{"formula": "RhNiF6", "sg": "R-3", "case": "+2.4% (0001) biaxial strain", "xc": "HSE06", "maximum local spin moment [μ_B]": 1.791}
{"formula": "Bi2CeLi3", "sg": "P-3m1", "xc": "PBEsol+SOC", "maximum local spin moment [μ_B]": 0.854, "max. abs. orbital moment on a single atom [μ_B]": 0.932}
{"formula": "CoAl3Ca4O10", "sg": "C2", "xc": "r2SCAN", "maximum local spin moment [μ_B]": 1.738, "excess enthalpy over a mechanical mixture of Ima2 Ca2Al2O5 and Ima2 Ca2Co2O5 [meV/atom]": 8.578}
{"formula": "CrBiScCuO6", "sg": "Cm", "xc": "LDA+U", "maximum local spin moment [μ_B]": 2.264}
{"formula": "Sr2MnSnO6", "sg": "I4/m", "case": "+2.4% biaxial strain in the (001) plane", "xc": "AK13", "maximum local spin moment [μ_B]": 2.927}
{"formula": "MnMgC2O6", "sg": "R-3", "xc": "r2SCAN", "maximum local spin moment [μ_B]": 4.456}
{"formula": "Co2GeS4", "sg": "I-42m", "xc": "PBEsol+SOC", "maximum local spin moment [μ_B]": 1.098, "max. abs. orbital moment on a single atom [μ_B]": 0.079}
{"formula": "MnK2Cl5Br", "sg": "I4mm", "xc": "r2SCAN+rVV10", "maximum local spin moment [μ_B]": 3.025}